Computed values

| Crystal | Symmetry | System | Theory | Remark | Result | measured |
|---|---|---|---|---|---|---|
| PbSiCSn | Pmm2 | - | TPSS | doubtful | DOS within ~0.2 eV of E_F 0.337 states/eV per atom | - |
| Ir2Rh3Ag | P3m1 | +1.5% uniaxial strain along [0001], other dimensions held | SCAN | - | DOS within ~0.2 eV of E_F 1.204 states/eV per atom | - |
| WC-type tantalum carbide | - | - | HSE | - | DOS within ~0.2 eV of E_F 0.659 states/eV per atom; mean carrier speed at the Fermi energy 4.432 10⁵ m/s; G_VRH 150.1 GPa; E_VRH 388.5 GPa; elastic stiffness constant C11 563.1 GPa; elastic stiffness constant C12 183.6 GPa | TaC (Fm-3m): shear modulus 221 GPa, Young's modulus 560 GPa |
| Cu3Bi | P63/mmc | - | SCAN | - | DOS within ~0.2 eV of E_F 0.287 states/eV per atom | - |
| CrNbO3 | R-3c | - | v2-sregTM | - | DOS within ~0.2 eV of E_F 0.569 states/eV per atom; spin polarisation near the Fermi level 69.64 %; maximum spin magnetic moment on a single atom 3.869 μB | - |
| Ti6Si2BC | C2/m | - | vdW-DF-cx | - | DOS within ~0.2 eV of E_F 0.666 states/eV per atom | - |
| Zr2TiWN4 | C2/m | -1.5% biaxial strain in the (100) plane, other dimensions held | r²SCAN | - | DOS within ~0.2 eV of E_F 0.281 states/eV per atom; ⟨σ_∥⟩ (tension positive) -10.54 GPa | - |
| BaVNiP2 | I-4m2 | -2% biaxial strain in the (001) plane | SCAN | - | DOS within ~0.2 eV of E_F 0.360 states/eV per atom; spin polarisation near the Fermi level 49.19 %; maximum spin magnetic moment on a single atom 1.208 μB | - |
| Y2CoCu | P4/mmm | - | r²SCAN | not the ground state | DOS within ~0.2 eV of E_F 0.631 states/eV per atom; mean carrier speed at the Fermi energy 5.105 10⁵ m/s; spin polarisation near the Fermi level 9.80 %; G_VRH 40.04 GPa; E_VRH 101.8 GPa; elastic stiffness constant C11 129.0 GPa | - |
| AuIn | P21/m | - | HSE | - | DOS within ~0.2 eV of E_F 0.248 states/eV per atom | - |
| AuAlTi2O6 | P4/mmm | - | GGA-PBEsol | doubtful: the average over energy may be far from the value at the Fermi level itself, and can even change the other way | DOS within ~0.2 eV of E_F 0.227 states/eV per atom | - |
| Ca2AlO4 | I4/mmm | - | GGA-PBEsol | - | DOS within ~0.2 eV of E_F 0.910 states/eV per atom | - |
| Sc4S3 | Cmmm | +1.12% shear deformation between [010] and [100] | r²SCAN | - | DOS within ~0.2 eV of E_F 0.487 states/eV per atom; strain energy per atom 0.312 meV/atom; shearing stress 0.464 GPa | - |
| Sn2Mn3S3Se2 | R3m | same cell size and shape as Sn2Cd3S3Se2 | GGA-PBEsol | - | DOS within ~0.2 eV of E_F 0.333 states/eV per atom; spin polarisation near the Fermi level -20.22 %; maximum spin magnetic moment on a single atom 4.341 μB | - |
| Ru3Ge | Fm-3m | on the lattice of Co3Ge | r²SCAN | - | DOS within ~0.2 eV of E_F 1.173 states/eV per atom; mean carrier speed at the Fermi energy 2.391 10⁵ m/s | - |
| Pt5ZnP | P4/mmm | - | DFT-LDA | - | DOS within ~0.2 eV of E_F 0.463 states/eV per atom | - |
| Co2Pt | P-3m1 | +2% biaxial strain in the (0001) plane, other dimensions held | PBEsol+SOC | - | DOS within ~0.2 eV of E_F 0.947 states/eV per atom; maximum spin magnetic moment on a single atom 1.784 μB; largest single-atom μ_orb (magnitude) 0.095 μB | - |
| FePt3Cd2 | P4/mmm | - | HSE | - | DOS within ~0.2 eV of E_F 0.262 states/eV per atom; spin polarisation near the Fermi level -26.83 %; G_VRH 56.03 GPa; E_VRH 150.9 GPa; elastic stiffness constant C11 237.9 GPa; elastic stiffness constant C12 108.2 GPa | - |
| TiPtAu7 | Imm2 | - | r²SCAN | - | DOS within ~0.2 eV of E_F 0.582 states/eV per atom | - |
| NbIr2Co | Amm2 | - | r²SCAN | - | DOS within ~0.2 eV of E_F 0.588 states/eV per atom; energy relative to the Cmcm phase 19.56 meV/atom | - |
| Hf2TiTe6 | C2/m | +1% biaxial strain in the (100) plane | rev-vdW-DF2 | - | DOS within ~0.2 eV of E_F 0.351 states/eV per atom; strain energy per atom 0.707 meV/atom; ⟨σ_∥⟩ (tension positive) 0.396 GPa | - |
| C54 TiGe2 | Fddd | +3% uniaxial strain along [100], other dimensions held | DFT-LDA | - | DOS within ~0.2 eV of E_F 0.376 states/eV per atom | - |
| MgAuAg | I4mm | - | HSE | - | DOS within ~0.2 eV of E_F 0.260 states/eV per atom; mean carrier speed at the Fermi energy 13.47 10⁵ m/s | - |
| TiTa2S2Se4 | P3m1 | - | r2SCAN+rVV10 | - | DOS within ~0.2 eV of E_F 0.699 states/eV per atom | - |
| Pt2Al3 | P-3m1 | +1% axial strain in the [11-20] direction | HSE | - | DOS within ~0.2 eV of E_F 0.150 states/eV per atom | - |
| CoCu4Al2 | R-3m | - | r²SCAN | - | DOS within ~0.2 eV of E_F 0.417 states/eV per atom; spin polarisation near the Fermi level -24.90 %; maximum spin magnetic moment on a single atom 1.056 μB | - |
| CaIn2Sb | P4/mmm | at 4.5 GPa | AM05 | - | DOS within ~0.2 eV of E_F 0.428 states/eV per atom | - |
| Sc2Ti6N | Fm-3m | +3% uniaxial strain along [001], other dimensions held | MS-B86bl | - | DOS within ~0.2 eV of E_F 1.393 states/eV per atom | - |
| Fe4Co2PtNi3 | Amm2 | at p = 12 GPa | r²SCAN | - | DOS within ~0.2 eV of E_F 0.638 states/eV per atom; spin polarisation near the Fermi level -60.86 %; maximum spin magnetic moment on a single atom 2.994 μB | - |
| ScV2Si4 | I4/mmm | at p = 8 GPa | TM | - | DOS within ~0.2 eV of E_F 0.604 states/eV per atom | - |
| PdZnIn4 | P4/mmm | - | HSE12 | - | DOS within ~0.2 eV of E_F 0.272 states/eV per atom | - |
| ScCr2Ge2 | I4/mmm | - | r2SCAN+SOC | - | DOS within ~0.2 eV of E_F 0.410 states/eV per atom; maximum spin magnetic moment on a single atom 2.923 μB; largest single-atom μ_orb (magnitude) 0.011 μB | - |